[r2SCAN] Ca2Zn3Sn6 intermetallic (Cmcm): elastic stiffness C44 = 25.7 GPa, elastic stiffness C55 = 22.5 GPa, elastic stiffness C66 = 22.6 GPa
[r2SCAN] Ho2Na2B2TeO10 (P21/c): elastic stiffness C11 = 174 GPa, elastic stiffness C12 = 87.4 GPa, elastic stiffness C13 = 65.2 GPa, elastic stiffness C22 = 197 GPa, elastic stiffness C23 = 67.9 GPa, elastic stiffness C33 = 206 GPa
[r2SCAN+rVV10] Bi2OS2 (C2/m): elastic stiffness C44 = 41.2 GPa, elastic stiffness C55 = 11.6 GPa, elastic stiffness C66 = 8.6 GPa, elastic stiffness C15 = -2.2 GPa, elastic stiffness C25 = -16.2 GPa, elastic stiffness C35 = -5.7 GPa
[r2SCAN] Ca2Ni2Ga intermetallic (C2/c): elastic stiffness C11 = 107 GPa, elastic stiffness C12 = 42.0 GPa, elastic stiffness C13 = 54.3 GPa, elastic stiffness C22 = 97.8 GPa, elastic stiffness C23 = 44.2 GPa, elastic stiffness C33 = 112 GPa
[r2SCAN] Fe5Co2 intermetallic (C2/m): elastic stiffness C11 = 283 GPa, elastic stiffness C12 = 155 GPa, elastic stiffness C13 = 118 GPa, elastic stiffness C22 = 293 GPa, elastic stiffness C23 = 148 GPa, elastic stiffness C33 = 312 GPa
[r2SCAN] Ni3Pt3Ga2 intermetallic (Pmmm): elastic stiffness C11 = 315 GPa, elastic stiffness C12 = 169 GPa, elastic stiffness C13 = 178 GPa, elastic stiffness C22 = 309 GPa, elastic stiffness C23 = 170 GPa, elastic stiffness C33 = 286 GPa
[r2SCAN] HfZrIn2 intermetallic (Cmmm): elastic stiffness C11 = 185 GPa, elastic stiffness C12 = 75.8 GPa, elastic stiffness C13 = 54.8 GPa, elastic stiffness C22 = 156 GPa, elastic stiffness C23 = 74.8 GPa, elastic stiffness C33 = 184 GPa
[r2SCAN+rVV10] C20H16MnN6O10 (P-1): elastic stiffness C11 = 20.0 GPa, elastic stiffness C12 = 15.0 GPa, elastic stiffness C13 = 12.6 GPa, elastic stiffness C22 = 53.6 GPa, elastic stiffness C23 = 14.4 GPa, elastic stiffness C33 = 56.0 GPa
[r2SCAN] Hf3Ni7Si4 (C2/m): elastic stiffness C44 = 127 GPa, elastic stiffness C55 = 82.9 GPa, elastic stiffness C66 = 116 GPa, elastic stiffness C15 = -22.8 GPa, elastic stiffness C25 = 2.3 GPa, elastic stiffness C35 = 8.7 GPa
[r2SCAN] Ni7PtSi8 (P-1): elastic stiffness C11 = 323 GPa, elastic stiffness C12 = 53.7 GPa, elastic stiffness C13 = 159 GPa, elastic stiffness C22 = 333 GPa, elastic stiffness C23 = 166 GPa, elastic stiffness C33 = 235 GPa
[r2SCAN] Ni8Ge2Si (Immm): elastic stiffness C11 = 291 GPa, elastic stiffness C12 = 177 GPa, elastic stiffness C13 = 173 GPa, elastic stiffness C22 = 246 GPa, elastic stiffness C23 = 161 GPa, elastic stiffness C33 = 250 GPa
[r2SCAN+rVV10] Ba2P7Cl (P21/m): elastic stiffness C44 = 15.2 GPa, elastic stiffness C55 = 22.8 GPa, elastic stiffness C66 = 16.2 GPa, elastic stiffness C15 = -4.5 GPa, elastic stiffness C25 = -0.3 GPa, elastic stiffness C35 = -0.7 GPa
[r2SCAN] TaPd6Sn intermetallic (P4/mmm): elastic stiffness C11 = 272 GPa, elastic stiffness C12 = 152 GPa, elastic stiffness C13 = 146 GPa, elastic stiffness C33 = 256 GPa, elastic stiffness C44 = 80.3 GPa, elastic stiffness C66 = 104 GPa
[r2SCAN] LaCu5Al7 intermetallic (Imm2): elastic stiffness C11 = 202 GPa, elastic stiffness C12 = 66.9 GPa, elastic stiffness C13 = 55.2 GPa, elastic stiffness C22 = 226 GPa, elastic stiffness C23 = 47.6 GPa, elastic stiffness C33 = 245 GPa
[r2SCAN+rVV10] ThLaN2I (P21/m): elastic stiffness C44 = 62.2 GPa, elastic stiffness C55 = 22.4 GPa, elastic stiffness C66 = 5.5 GPa, elastic stiffness C15 = -5.3 GPa, elastic stiffness C25 = -5.1 GPa, elastic stiffness C35 = -11.0 GPa
[r2SCAN] Ba3Mg3In8 intermetallic (Immm): elastic stiffness C11 = 77.4 GPa, elastic stiffness C12 = 31.5 GPa, elastic stiffness C13 = 17.6 GPa, elastic stiffness C22 = 57.9 GPa, elastic stiffness C23 = 24.0 GPa, elastic stiffness C33 = 65.0 GPa